Computed values

According to r²SCAN+rVV10, HfNaRbTe3 [C2/c] has a distance to the convex hull of 46 meV atom⁻¹, a cohesive energy E_c of 3.78 eV/atom, a ρ of 5.06 g/cc and a ΔH_f (incl. SOC) of -1.087 eV/atom.
At the r2SCAN meta-GGA level, Ga2Fe5B2 [Cmce] shows an average QTAIM atomic volume of Fe of 10.5 Å3, an average QTAIM atomic volume of Ga of 14.7 Å3 and an average QTAIM atomic volume of B of 7.9 Å3.
According to r2SCAN meta-GGA, Ru3Mn3MgAs4 [P-6m2] has a heat of formation of -0.4 eV/atom.
According to r2SCAN meta-GGA, NiThPH [P4/nmm] has a plasma energy of 1.14 eV, an RMS Fermi velocity of 2.76 ×10⁵ m/s, a λ × ρ_0 of 121 ×10⁻¹⁶ Ω m², a minimum unscreened plasma frequency of 1.09 eV, a max. plasma freq. of 1.16 eV and an electrical resistivity times electron mean free path (ρ·λ) for transport along the best axis of 112 ×10⁻¹⁶ Ω m².
At the r²SCAN shifted to the HSE06 gap level, AgInO(SO4) [C2/c] shows a n(589 nm) nearly ⊥ bc of 1.76, a RI at 589 nm (4° from the c axis) of 1.82 and a b-axis refractive index at 589 nm of 1.83.
According to r2SCAN meta-GGA, Ir2ZrMg [P4/mmm] has a hyperbolic bandwidth of 0.00 eV and a mean imaginary part of the interband dielectric function from 800 to 2500 nm of 40.
According to r2SCAN meta-GGA, La2GeN [Cmcm] has a per-atom electron population of the occupied Ge(4p) states of 2.7, an occupied Ge 4p band center relative to the Fermi level of -2.52 eV, a per-atom electron population of the occupied N(2p) states of 3.9 and an occupied N 2p band center relative to the Fermi level of -2.75 eV.
At the r²SCAN+rVV10 level, PuCaBr4 [C2/m] shows a calculated band-gap energy of 0.0 eV.
At the r2SCAN meta-GGA level, V2MoCo [P4/mmm] shows a hyperbolic bandwidth of 0.00 eV and a mean imaginary part of the interband dielectric function from 800 to 2500 nm of 53.
At the r2SCAN meta-GGA level, Ru3Ta2Sc [P4/mmm] shows a log-log slope of magnetic moment versus volume of 6.93 and a bulk modulus B of 217 GPa.
According to r2SCAN meta-GGA, GaZnMg14 [Amm2] has an atomic volume of 21 Å3/atom.
According to r2SCAN meta-GGA, EuHfAs2O8 [C2] has a minimum As–O interatomic distance of 1.66 angstrom, a minimum Hf–O interatomic distance of 2.03 angstrom and a minimum Eu–O interatomic distance of 2.57 angstrom.